| Formula | Space group | Functional | Remark | net spin moment [μ_B/atom] |
|---|---|---|---|---|
| CsLiGe2 | Fd-3m | r2SCAN meta-GGA | - | 0.00 |
| BaB₂C₄ | Ama2 | r2SCAN meta-GGA | - | 0.00 |
| Li2Mn2GeO5 | Cmc21 | r2SCAN+U | - | 0.00 |
| BaMgSn₂Se₆ | C2/c | r2SCAN+rVV10 | - | 0.00 |
| HfSbPS6 | P21/c | r2SCAN+rVV10 | - | 0.00 |
| Na₃V₂Mn₂H₁₂ | P4̄ | r2SCAN+rVV10 | the magnetic order is undecided | 0.79 |
| Sr₅P₂O₂ | Pbcm | r2SCAN meta-GGA | - | 0.00 |
| BaCrHfO₆ | P2₁/m | r2SCAN meta-GGA | - | 0.00 |